First-principles data

compound & symmetry & case & method & remark & result \\
\hline
tetragonal niobium trialuminide & I4/mmm & vacancy–O complex (V$_{Al}$–O$_{i}$), vacancy on the 4d Al site, D022 structure & PBEsol + defect scattering theory & not checked against measurements; only the initial slope, as a whole at.% may add far less & Tr(Δρ$_{0}$)/(3c) (c → 0) 173 μΩ cm per at.% \\
orthorhombic nickel monosilicide & Pnma & N at a vacancy of Ni near Ni on Si's site & RPBE + defect scattering theory & not checked against measurements; another form has nearly the same energy & Tr(Δρ$_{0}$)/(3c) (c → 0) 34.8 μΩ cm per at.% \\
orthorhombic TiAl$_{2}$ & Cmmm & vacancy–O complex (V$_{Al}$–O$_{i}$), vacancy on the 2d Al site, with the a axis shorter than b & RPBE + defect scattering theory & not checked against measurements & Tr(Δρ$_{0}$)/(3c) (c → 0) 38.3 μΩ cm per at.% \\
CaSi2 & R-3m & interstitial N next to a vacancy of Ca, in a hole beside the vacant site & r²SCAN + defect scattering theory & not checked against measurements; less reliable, as a host atom has left its site; probably only metastable against splitting into two defects & Tr(Δρ$_{0}$)/(3c) (c → 0) 67.9 μΩ cm per at.%; specific residual resistivity along the a axis (dilute limit) 46.5 μΩ cm per at.%; c-axis residual resistivity per atomic percent in the dilute limit 111 μΩ cm per at.% \\
Cu3Al & Pmmn & interstitial O next to a vacancy of Cu, vacancy on the 2b Cu site, with the a axis shorter than b & r²SCAN + defect scattering theory & not checked against measurements & Tr(Δρ$_{0}$)/(3c) (c → 0) 12.7 μΩ cm per at.%; specific residual resistivity along the a axis (dilute limit) 9.93 μΩ cm per at.%; specific residual resistivity along the b axis (dilute limit) 14.3 μΩ cm per at.%; c-axis residual resistivity per atomic percent in the dilute limit 13.8 μΩ cm per at.% \\
cubic AlZr$_{3}$ & Pm$\bar{3}$m & vacancy–N complex (V$_{Zr}$–N$_{i}$) & RPBE + defect scattering theory & not checked against measurements & dρ_0/dc (c → 0) 50.8 μΩ cm per at.% \\
orthorhombic titanium disilicide & Fddd & single additional Cl atom, having taken the site of one Si, which it pushed off, with a the shortest axis and c the longest & PBEsol + defect scattering theory & not checked against measurements; less reliable, as a host atom has left its site & Tr(Δρ$_{0}$)/(3c) (c → 0) 19.7 μΩ cm per at.% \\
tetragonal zirconium trialuminide & I4/mmm & vacancy–N complex (V$_{Al}$–N$_{i}$), vacancy on the 4d Al site, in a hole beside the vacant site, D023 structure & PBEsol + defect scattering theory & not checked against measurements & Tr(Δρ$_{0}$)/(3c) (c → 0) 35.3 μΩ cm per at.% \\
orthorhombic ReAl$_{6}$ & Cmcm & rearranged defect originating from C_Al, begun on the 8e Al site & LAK + defect scattering theory & not checked against measurements; only the initial slope, as a whole at.% may add far less; a host atom left its site as it relaxed; another form has nearly the same energy & Tr(Δρ$_{0}$)/(3c) (c → 0) 98.4 μΩ cm per at.% \\
hexagonal YAl$_{3}$ & P6$_{3}$/mmc & vacancy–N complex (V$_{Y}$–N$_{i}$), in a hole beside the vacant site & LAK + defect scattering theory & not checked against measurements & Tr(Δρ$_{0}$)/(3c) (c → 0) 63.8 μΩ cm per at.% \\